Calculated properties

| Formula | Symmetry | System | Method | Result | lab value |
|---|---|---|---|---|---|
| tetragonal Th2BiO2I | P4mm, No. 99 | - | HSE03 | computed electronic band gap 0.0 eV | - |
| NbWTe4 | - | nanosheet, +3% uniaxial strain along a shortest lattice vector | DFT-PBEsol | computed electronic band gap 0.0 eV | - |
| beta-divanadium hydride | C2/m, No. 12 | - | PET-OMAD-S (machine-learned potential) | mean atomic volume 9 Å³/atom | - |
| tetragonal Ti2CrB2 | P4/mbm, No. 127 | - | PET-OMat-S (machine-learned potential) | bulk elastic modulus 215 GPa | - |
| rhombohedral InAlCdO4 | R3m, No. 160 | - | SevenNet-0 (machine-learned potential) | lowest Γ-point phonon frequency excluding acoustic modes (imaginary reported as negative) 66.54 1/cm | - |
| hexagonal Mg2Ni | - | at 20 GPa | DFT (r2SCAN) | density of states within about 0.4 eV of the Fermi energy 0.396 states/eV per atom | - |
| InGa3Se3S | P3m1 | -1.6% biaxial strain in the (0001) plane | PBE+D3(BJ) | strain-induced change in total energy 4.410 meV/atom; half-trace of the in-plane stress tensor (compression negative) -1.755 GPa | - |
| orthorhombic lead selenide | Cmcm, No. 63 | - | rev-vdW-DF2 | lattice parameter a 4.279 angstrom; lattice constant b 11.99 angstrom; c 4.473 angstrom; crystallographic density Dx 8.285 g/cc; mean nearest-neighbour distance 2.847 angstrom | PbSe (rock salt, Fm-3m): density = 8.26 g/cm³ |